[r2SCAN+rVV10] otherwise adsorbate-free Si(001)-(2×1), reaction H* + H* → H2(g) (recombinative desorption) at facing atoms of two dimer rows (Si-H and Si-H), cell cross-section 2.36 nm² parallel to the surface (remark: this method missed its lab check on barriers; a bare dimer is flat rather than buckled in some state; a spin crossing wasn't calculated; a state with two lone dangling bonds may have a lower, spin-polarized form; its electronic state is in doubt): activation barrier = 2.55 eV, reverse barrier (from the adsorbed products) = 0.45 eV
[ωB97M-V//r2SCAN+rVV10] a-SiO2 slab with 4.1 surface OH per nm², reaction O-H* + HfCp2Cl2 → O-Hf(C5H5)Cl2* + CpH (HfCp2Cl2 = dichlorobis(cyclopentadienyl)hafnium), cell footprint 1.45 nm² (remark: r2SCAN+rVV10 missed its lab check on barriers; a higher saddle may lie on the way; one patch of a glass that a learned potential made; the adsorbed and transition states count from slightly different forms of the surface; the slab has a lower form): activation barrier (from the adsorbed state) = 1.58 eV